First-principles data

[r2SCAN] oxygen interstitial (O_i) in low-density amorphous InGaZnO₄, density 5.53 g/cc, where the defect of charge 0 is a peroxide species, each O coordinated to Ga and In, the first at 1.94 and 2.19 Å, the second at 2.02 and 2.14 Å, respectively (remark: a learned potential made the glass; not checked against measurements, and a related check on crystals missed; the RPA puts such levels lower in energy; one site in one model): (0/-2) level's depth below the conduction band minimum = 0.96 eV
[HISS] interstitial O₂ in amorphous Ga-Zn-O (Ga:Zn = 2:1), void-adjacent site where it sits as triplet O₂ in charge state 0, neither O bonded to a metal (remark: a learned potential made the glass; not checked against measurements, and a related check on crystals missed; one site in one model): (0/-2) level's depth below the conduction band minimum = 1.08 eV, (0/-1) level's depth below the conduction band minimum = 0.58 eV, (-1/-2) level's depth below the conduction band minimum = 1.59 eV
[DD-PBE0] interstitial O₂ in amorphous In-Ga-O (In:Ga = 1:5), located by a void, where at net charge 0 it sits as triplet molecular O₂, one end forming a 2.55 Å In–O bond and the other O free of metal bonds (remark: a learned potential made the glass; not checked against measurements, and a related check on crystals missed; one site in one model): (-1/-2) level's depth below the conduction band minimum = 1.26 eV
[DD-PBE0] interstitial H in amorphous Ga-Zn oxide (Ga:Zn = 1:5), mean over samples (remark: a learned potential made the glass; not checked against measurements; some of its traps are shallow in r2SCAN, and may ionise in a larger cell): E_C − ε(+1/-1) with each charge state at its lowest-energy site = -0.05 eV
[DD-RSH-CAM] alpha-germanium selenide, Sb_Ge center (remark: this method missed its lab check): (+1/-1) level's depth below the conduction band minimum = 0.20 eV
[DD-PBE0] substitutional fluorine impurity (F_O) in amorphous In-Ga-Zn-O of composition In:Ga:Zn = 1:3:6, oxygen position formerly bound to one gallium (1.83 Å) and three zinc atoms (1.94, 1.94, 2.40 Å) (remark: a learned potential made the glass; not checked against measurements; one site in one model; one of its charges may have a lower form): (+1/-1) level's depth below the conduction band minimum = -0.22 eV
[HSE06] O vacancy in a-In₂O₃, N = 180 atoms, sample 2 (remark: a learned potential made the glass; not checked against measurements; the RPA puts such levels lower in energy): E_C − ε(+2/0) with each charge state at its lowest-energy site = -0.78 eV
[DD-PBE0] interstitial O in amorphous Ga-Zn oxide (Ga:Zn = 5:1), at a site where it rests at charge 0 as a peroxide ion, with O bonded to Ga at 1.92 Å, Ga at 2.02 Å, and O bonded to Zn at 1.99 Å, Ga at 2.05 Å (remark: a learned potential made the glass; not checked against measurements, and a related check on crystals missed; one site in one model): (0/-2) level's depth below the conduction band minimum = 2.48 eV, (0/-2) level relative to the valence band maximum = 2.23 eV
[HSE06 (relaxed in HSE06)] interstitial H in amorphous In-Si-Zn oxide (In:Si:Zn = 3:1:2), mean over samples (remark: a learned potential made the glass; not checked against measurements; the RPA puts such levels lower in energy; some of its traps are shallow in r2SCAN, and may ionise in a larger cell): E_C − ε(+1/-1) with each charge state at its lowest-energy site = -0.42 eV
[HSE06] tetragonal lead titanate, Ta_Ti center (remark: spin-orbit coupling matters here, and is left out; less sure for a partly filled d or f shell; the host's gap is unsure; this method missed its lab check): (+1/0) level's depth below the conduction band minimum = 0.35 eV
[HSE06] ordered Ge₀.₂₅Si₀.₇₅ [P-4m2], F_Ge center, atomically ordered alloy (remark: a charge may not be stable; this method missed its lab check): (0/-1) level's depth below the conduction band minimum = 0.09 eV
[DD-PBE0] substitutional fluorine impurity (F_O) in amorphous In-Ga-Zn-O of composition In:Ga:Zn = 1:1:2, mean of the values at the individual sites (remark: a learned potential made the glass; not checked against measurements; some of its traps are shallow in r2SCAN, and may ionise in a larger cell): (+1/-1) level's depth below the conduction band minimum = -0.17 eV
[r2SCAN] amorphous indium zinc oxide (1:5 In:Zn) with one O replaced by N, O site, first shell in the undefected cell: 2 Zn at 2.08, 2.08 Å + 2 In at 2.20, 2.31 Å (remark: a learned potential made the glass; not checked against measurements, and a related check on crystals missed; the RPA puts such levels lower in energy; one site in one model; includes a lasting rearrangement of the glass): (+1/-1) level's depth below the conduction band minimum = 0.43 eV
[HSE06 (relaxed in HSE06)] interstitial H in amorphous In-W oxide (In:W = 14:1), mean over samples (remark: a learned potential made the glass; not checked against measurements; the RPA puts such levels lower in energy; single trapped electrons weren't searched, and may be lower in hybrids; some of its traps are shallow in r2SCAN, and may ionise in a larger cell): E_C − ε(+1/-1) with each charge state at its lowest-energy site = -0.80 eV
[HSE06 (relaxed in HSE06)] amorphous gallium zinc oxide (1:1 Ga:Zn) with one O replaced by N, 3-fold O site, pre-defect bonds to Ga of 1.85/1.86/1.87 Å (remark: a learned potential made the glass; not checked against measurements, and a related check on crystals missed; one site in one model): (+1/0) level's depth below the conduction band minimum = 1.47 eV, (0/-1) level's depth below the conduction band minimum = 1.29 eV, (+1/-1) level relative to the valence band maximum = 1.79 eV, (+1/0) level relative to the valence band maximum = 1.70 eV, (0/-1) level relative to the valence band maximum = 1.88 eV
[HSE06] trigonal lithium niobate, Taᵢ center (remark: a lower state may be missing; spin-orbit coupling matters here, and is left out; less sure for a partly filled d or f shell; an unsure finite-size correction; a charge may not be stable; the host's gap is unsure; the guest may have taken a host atom's site; this method missed its lab check): (+5/+4) level's depth below the conduction band minimum = 0.94 eV
[HSE06] oxygen vacancy in amorphous In–Zn–O (In:Zn = 2:1), average of 3 O sites with 4 nearest-neighbor In (remark: a learned potential made the glass; not checked against measurements; the RPA puts such levels lower in energy; some of its traps are shallow in r2SCAN, and may ionise in a larger cell; leaves out sites that trap nothing; at some sites another trap is over 1 eV lower): (+2/0) level's depth below the conduction band minimum = -0.66 eV
[HISS] hydrogen interstitial (H_i) in amorphous In-W oxide with In:W = 5:1, averaged over samples (remark: a learned potential made the glass; not checked against measurements; single trapped electrons weren't searched, and may be lower in hybrids): level depth E_C − ε(+1/-1) with each charge at its own most stable site (charge -1 limited to the hydride form) = -0.36 eV, E_C − ε(+1/-1) with each charge state at its lowest-energy site = -0.01 eV
[HSE06] an O vacancy in amorphous In-Ga-Zn oxide (In:Ga:Zn = 1:1:4), 156-atom sample no. 4 (remark: a learned potential made the glass; not checked against measurements; the RPA puts such levels lower in energy; corrected for the glass's own relaxation): E_C − ε(+2/0) with each charge state at its lowest-energy site = 0.03 eV
[DD-RSH-CAM] rhombohedral molybdenum disulfide, Wᵢ center (remark: a lower state may be missing; spin-orbit coupling matters here, and is left out; less sure for a partly filled d or f shell; this method missed its lab check): (+1/0) level's depth below the conduction band minimum = 0.34 eV
[rev-vdW-DF2] O on N's site beside O on N's site in free-standing monolayer h-BN (remark: the conduction band edge is a weakly bound state; such values missed their lab check): (+2/+1) level's depth below the conduction band minimum = 4.16 eV, (+1/0) level's depth below the conduction band minimum = 2.82 eV, (0/-1) level's depth below the conduction band minimum = -0.20 eV
[r2SCAN] O vacancy with one H inside, in amorphous InNbO (cation ratio In:Nb = 5:1), mean of the values at the individual sites (remark: a learned potential made the glass; not checked against measurements; the RPA puts such levels lower in energy; single trapped electrons weren't searched, and may be lower in hybrids; some of its traps are shallow in r2SCAN, and may ionise in a larger cell): (+1/-1) level's depth below the conduction band minimum = -0.90 eV, thermodynamic transition level ε(+1/-1) measured downwards from the CBM, after any downhill hop in each charge state = -1.10 eV
[DD-RSH-CAM] t-tellurium, Taᵢ center (remark: an unsure finite-size correction; a lower state may be missing; spin-orbit coupling matters here, and is left out; less sure for a partly filled d or f shell; a charge may not be stable; this method missed its lab check): (+3/+2) level's depth below the conduction band minimum = 0.39 eV, (+2/+1) level's depth below the conduction band minimum = 0.13 eV, (+1/0) level's depth below the conduction band minimum = 0.09 eV
[dielectric-dependent range-separated hybrid r2SCAN] intralayer Se interstitial in free-standing monolayer 2H-WSe₂ (remark: the same atoms are lower as another defect; such values missed their lab check): (0/-1) level's depth below the conduction band minimum = 0.50 eV